Computed values

compound, symmetry, case, method, remark, result
GeO2 glass, -, "reaction Ge-O + H2 → Ge-H + H-O of one molecule with one Ge-O bond, at one 1.74 Å bond picked as typical, with the attacked Ge bonded to 4 O, and the leaving O to 2 Ge at an angle of 126° to the bond", rev-vdW-DF2 on r2SCAN+rVV10 geometries, the same calculation in r2SCAN+rVV10 missed its lab check on reaction energies; a learned potential made the glass; reducing the cations instead may be far more favourable, overall reaction energy from the free gas molecule and guest-free glass to the product (negative if downhill) 0.36 eV
rhombohedral HfNi3, R-3m, r2SCAN structure, HSE06, -, mean Fermi velocity vF 5.37 ×10⁵ m/s